First-principles data

Cu3Ga2Sb (space group P4/mmm, no. 123) was studied in OFR2, where its volume equals 15.4 Å³ per atom.